Simulation summary

| Compound | Symmetry | System | Functional | Remark | Result |
|---|---|---|---|---|---|
| 4H-SiC | P63mc | B on Si's site next to Mg on Si's site | hybrid DFT (HSE06) | B_Si–Mg_Si can rearrange into a lower defect | complex binding energy (p-type limit, E_F = E_v, energy released on pairing) 0.74 eV; complex binding energy (E_F = E_v + E_g/2, energy released on pairing) -0.39 eV; complex binding energy (n-type limit, E_F = E_c, energy released on pairing) -0.91 eV; complex binding energy (neutral pair from neutral constituents, energy released on pairing) 0.75 eV |
| orthorhombic CsNaTiO₃ | Cmcm | vacancy on the Na sublattice (VNa) | r2SCAN with HSE06 band edges | further charges may be stable | ZPL position for electron capture by a center of charge 0 4.01 eV; relaxation energy for electron capture in charge state 0 1.49 eV; mean phonon energy ħω for electron capture at q = 0 60 meV; lower bound on the electron–phonon coupling strength (Huang–Rhys S) for electron capture at defect charge 0 24.8; classical nonradiative multiphonon (NMP) barrier for electron capture in charge state 0 1.06 eV; PL band maximum ħω_max for radiative capture of a CBM electron in charge state 0 2.52 eV |
| rhombohedral Sr₂CuO₂Br | R-3m | O antisite on the Br site (OBr), at the allowed chemical potentials that minimize its formation energy | r2SCAN with HSE06 band edges | further charges may be stable | formation energy (E_F = E_g/2) 1.63 eV |
| tetragonal ZnCN₂ | I-42d | N antisite on the Zn site (NZn) | DD-RSH-CAM | - | E(+3/+2) - E_VBM 0.21 eV; E_CBM - E(+3/+2) 6.09 eV; E(+2/+1) - E_VBM 0.87 eV; E_CBM - E(+2/+1) 5.43 eV; E(+1/0) - E_VBM 1.98 eV; E_CBM - E(+1/0) 4.33 eV |
| monoclinic InGaZnO₄ | P2/m | pair made of a Mg atom occupying a Zn lattice site and a N atom occupying an O lattice site (MgZn–NO), compositionally ordered alloy | DFT (r2SCAN) | Mg_Zn–N_O(+5) has rearranged away from the named sites; Mg_Zn–N_O(+5) may not be converged; N_O(+5) may not be converged | complex binding energy (Mg(Zn)⁰ + N(O)⁺⁵ ⇌ (Mg(Zn)–N(O))⁺⁵, energy released on pairing) -0.79 eV |
| trigonal GeSiO₄ | P3₁21 | P atom occupying a Si lattice site (PSi) | hybrid DFT (HSE06) | - | E(+1/-1) - E_VBM 5.51 eV; E_CBM - E(+1/-1) 1.00 eV |
| (0001)-oriented trigonal Ti₆Sn₂O surface | P-3m1 | a half layer of O termination above Sn | DFT (r2SCAN) | - | outward relaxation of surface O atoms relative to the slab center -0.33 Å |
| triclinic Na₂Ba₂UO₂S₄ | P-1 | F atom occupying an O lattice site (FO) | r2SCAN with HSE06 band edges | - | PL FWHM (300 K, electron capture, initial charge +1) 0.46 eV |
| (0001)-oriented rhombohedral K₂SrCr₂O₈ surface | R-3m | K termination above 3 O | DFT (r2SCAN) | - | outward relaxation of surface K atoms relative to the slab center -0.12 Å |
| rhombohedral La₂OSeF₂ | R-3m | neutral vacancy on the La sublattice (VLa), Wyckoff 6c, x = 0, y = 0, z = 0.13, lanthanum-rich | DFT (r2SCAN) | - | formation energy before relaxation 13.45 eV |
| (0 1 0)-oriented monoclinic C₆H₄Cl₃CsN₂O₃ surface | P2₁/m | O termination above H | r2SCAN+rVV10 | - | tensile surface stress τ averaged over in-plane directions -0.1 N/m |
| triclinic CuC₃N₇H₄ | P-1 | - | r2SCAN+rVV10 | - | stacking period per layer in the parent crystal 7.08 Å; shortest distance between atoms in adjacent layers 2.46 Å |
| ZnO | - | pair made of a vacancy on the O sublattice and a vacancy on the Zn sublattice (VO–VZn) | hybrid DFT (HSE06) | - | spin magnetic moment in the +2 charge state 2 μB; spin magnetic moment in the +1 charge state 1 μB; spin magnetic moment in the 0 charge state 0 μB |
| skutterudite CoAs₃ | Im-3 | self-localized hole | DFT (r2SCAN) | no self-trapped carrier was found | energy gain of the trapped state over the delocalized state 0.00 eV |
| Cs4PbO3 | P21 | (001) surface, ending in Cs over 2 Cs, from the bulk band edges | hybrid DFT (HSE06) | The ionisation energy lies outside the usual range, so it may be wrong | E_vac − E_CBM -0.85 eV |
| pseudowollastonite-type BaGeO₃ | - | As atom occupying a Ge lattice site (AsGe), frac. coords [0.12, 0.46, 0.25], Wyckoff symbol 8f | r2SCAN with HSE06 band edges | - | E(+1/-1) - E_VBM 3.66 eV; E_CBM - E(+1/-1) 1.76 eV |
| Ba3Lu2O6 | I4/mmm | (103) surface, ending in Ba over 2 O, from the bulk band edges | DFT (r2SCAN) | - | valence band maximum below the vacuum level 3.19 eV |
| R-Nb₂O₅ | - | - | r2SCAN with HSE06 band edges | - | p-type doping limit above the VBM 1.64 eV; n-type doping limit (E_CBM − E_F) 0.22 eV |
| tetragonal AgCd₂AlTe₄ | I-42m | In atom occupying a Cd lattice site (InCd), at the allowed chemical potentials that minimize its formation energy | r2SCAN+rVV10 with HSE06 band edges | - | defect formation energy at the valence band maximum (q = +1) -0.56 eV; defect formation energy at the valence band maximum (q = -1) 2.64 eV |
| triclinic GaSe₂ | P1 | vacancy on the Se sublattice (VSe), 1a (0.5, 0.89, 0.24) | DD-RSH-CAM | From another starting structure this defect rearranged the whole cell, so a lower form exists, its energies are upper limits, and its levels may be wrong | E(0/-1) - E_VBM 1.32 eV; E_CBM - E(0/-1) 0.48 eV |
| orthorhombic AgSbO(SeO₃)₂ | Cmcm | - | r2SCAN+rVV10 | - | energy cost of exfoliation per unit area (ΔE_exf) 37.7 meV/Å²; energy cost per atom of exfoliating a layer 96 meV per atom; monolayer ionization energy 5.13 eV |
| SrYF5 | C2/c | Y vacancy | r2SCAN with HSE06 band edges | - | PL FWHM (300 K, electron capture, initial charge -2) 1.05 eV |
| tetragonal SnO | - | diffusion of interstitial Ag, 1+ charge state | hybrid DFT (HSE06) | this method missed its lab check | (0 0 1) in-plane migration barrier 0.43 eV |
| C12H6Br2Cu2FeN8 | C2/c | (001) surface, ending in H over H | r2SCAN+rVV10 | - | surface energy per unit area 0.22 J m-2 |